DFT results

clean Si(001)-2×1 with +1.5% in-plane biaxial strain, reaction BH3(g) → BH2* + H* (dissociative adsorption) at the two atoms of one dimer (bare Si and bare Si), 2.44 nm² supercell / HSE06-D3(BJ)//r2SCAN+rVV10 (remark: not checked against measurements) / E_ads before reaction (negative = bound): -2.18 eV / reaction energy relative to the separated reactants: -2.11 eV